DFT results

r2SCAN predicts that TiO2 (space group C2/m) has a shear modulus G of 44 GPa and a modulus of elasticity of 114 GPa. When TiO2 (phase not stated) is measured, the shear modulus is 113 GPa (polycrystal, 298 K). When TiO2 (tetragonal) is measured, the Young's modulus is 283 GPa.